{"formula": "C2H4(a) → CH2CH(a) + H(a) on the Si-terminated (10-12) face of NbSi2", "xc": "rev-vdW-DF2", "remark": "this method missed its lab check", "transition-state energy relative to the adsorbed reactant [eV]": 0.85, "transition-state energy referenced to the vapour-phase reactant [eV]": -0.31}
{"formula": "surface decomposition of SiBr3N(CH3)2* to SiBr2N(CH3)2* + Br* on the Si termination of TiSi2(111) in the C54 phase", "xc": "optB88-vdW//rev-vdW-DF2", "remark": "the same calculation in rev-vdW-DF2 missed its lab check", "transition-state energy relative to the adsorbed reactant [eV]": 0.61, "transition-state energy referenced to the vapour-phase reactant [eV]": -0.25}
{"formula": "AlCl2F(a) → AlClF(a) + Cl(a) on the Al-terminated (110) face of Al3Ti", "xc": "rev-vdW-DF2", "remark": "this method missed its lab check", "transition-state energy relative to the adsorbed reactant [eV]": 0.30, "transition-state energy referenced to the vapour-phase reactant [eV]": -1.83}
{"formula": "Ni(CH2CHCH)_ads → Ni_ads + CH2CHCH_ads step on the Al/Ni-terminated NiAl(110) surface", "xc": "optB88-vdW//rev-vdW-DF2", "remark": "the same calculation in rev-vdW-DF2 missed its lab check", "transition-state energy relative to the adsorbed reactant [eV]": 0.83}
{"formula": "reaction Ru(CH3)Cp(CO)* → Ru(CH3)(CO)* + (Cp)* on Ru(0001)", "xc": "rev-vdW-DF2", "remark": "this method missed its lab check; DFT didn't follow the whole path", "transition-state energy relative to the adsorbed reactant [eV]": 0.60}
{"formula": "Al(CH3)2Cl2* → Al(CH3)Cl2* + CH3* on Al/Sc-terminated Al3Sc(111)", "xc": "r2SCAN+rVV10//rev-vdW-DF2", "remark": "the same calculation in rev-vdW-DF2 missed its lab check; a lower path, on which other bonds change too, may exist; only an estimate, as no saddle converged", "transition-state energy relative to the adsorbed reactant [eV]": 0.83}
{"formula": "Mo(PF)F(ads) → Mo(PF)(ads) + F(ads) on the Mo(110) surface", "xc": "optB88-vdW//rev-vdW-DF2", "remark": "the same calculation in rev-vdW-DF2 missed its lab check", "transition-state energy relative to the adsorbed reactant [eV]": 0.59}
{"formula": "OBO(ads) → BO(ads) + O(ads) on the Ir(211) surface", "xc": "rev-vdW-DF2", "remark": "this method missed its lab check; the barrier may be too low, as DFT didn't follow the whole path", "transition-state energy relative to the adsorbed reactant [eV]": 1.07}